Calculated properties

* 4H-SiC, C-P pair (C_i–P_C), 4H polytype, charge +1, C1 symmetry, local vibrational mode: the highest of 2, mainly a stretch of C-C: r2SCAN KE(defect C)/KE(mode) 0.55, proportion of the vibrational mode's kinetic energy localised on one carbon atom 1.48 Å from the defect's carbon 0.38, squared amplitude of the normalized mass-weighted eigenvector on a Si atom 1.88 Å from the defect C 0.03, vibration angle of the defect's C atom with respect to the c-axis 84 degrees
* Si-I, N-N pair (N_i–N_i), charge 0, C2h symmetry, local vibrational mode: the highest of 8, shared by the defect's N and N: r2SCAN mode kinetic energy fraction on one of the two defect N atoms 0.45, mode kinetic energy fraction on the second of the defect's two N atoms 0.45, greater of the fractional contributions to the mode kinetic energy from the 2 Si neighbours 1.73 Å away from the N of the defect 0.04, fraction of the mode's kinetic energy on a Si atom 1.73 Å from the defect's N atom (smaller fraction of 2 such atoms) 0.04, vibration angle from a ⟨111⟩ direction for one of the two defect N atoms 13 degrees